the reaction Rh(Me-amd)(CO)2* → Rh(Me-amd)(CO)* + CO* on Al/Rh-terminated RhAl(110), Me-amd: N,N'-dimethylacetamidinate
functional: rev-vdW-DF2
Rh-C distance in the transition state (breaking bond): 2.89 Å
magnitude of the transition state's imaginary frequency (rigid slab): 43 cm-1
net Bader charge on the adsorbate in the transition state: -0.69 e
zero-point correction to the forward barrier: -0.05 eV

the reaction Rh(CH3)(CO)2* + H* → Rh(CO)2* + CH4* on Rh(211)
functional: rev-vdW-DF2
Rh-C distance in the transition state (breaking bond): 2.23 Å
C-H distance in the transition state (forming bond): 1.59 Å
magnitude of the transition state's imaginary frequency (rigid slab): 775 cm-1
net Bader charge on the adsorbate in the transition state: -0.23 e
zero-point correction to the forward barrier: 0.03 eV